Crystal & Space group & Case & Functional & Remark & Normal stress σ along the in-plane [100] direction at the highest point of the stress-strain curve (σ > 0 in tension) [GPa] & Normal stress along the in-plane direction transverse to [100] at the highest stress (tensile positive, compressive negative) [GPa] & Smallest gallium–oxygen separation at maximum stress between atoms that were neighbours at zero strain [angstrom] & Longest Ga-O distance at maximum stress among pairs that are neighbours in the undeformed lattice [angstrom] \\
\hline
Ga$_{2}$O$_{3}$ & C2/m, monoclinic & β-gallia structure, lattice parameters b < c < a, monoclinic angle 104°, uniaxially strained normal to the (010) plane, laterally clamped & DFT-r2SCAN & past the first instability in r2SCAN & 20.5 & 4.46 & 1.86 & 2.59 \\